Si(111) fully capped with H on top Si sites, 7.8 nm⁻² of which have been exchanged for F, one impact of a neutral 25 eV Ar atom, normal incidence, impact parameter 1.72 Å to F (1.6 Å above the top) and 1.72 Å to Si (at the top), slab at 0 K, at the instant of peak force on the projectile by r²SCAN (remark: not checked against measurements; one trajectory, not a mean) => E_pot − E_pot(slab at rest, projectile at ∞) 14.05 eV